Within DFT-PBEsol, In₄GaP₃As₂ in Imm2, no. 44 ((001) biaxial strain, ε = -1%) is found to have a ΔE vs. the undeformed cell of 1.480 meV per atom and an average in-plane normal stress (+ tensile, − compressive) of -0.926 GPa.
ErCoC in P4₂/mmc, no. 131 (uniaxially strained by -1.6% along [100]) was studied in DFT-PBEsol, where its average DOS within approximately ±0.2 eV of the Fermi level equals 1.891 states/eV per atom, its near-E_F spin polarization equals -74.71 %, its largest single-site spin moment (m_max) equals 2.675 μ_B, its ΔE vs. the undeformed cell equals 4.079 meV per atom and its uniaxial stress (tension positive) equals -5.770 GPa.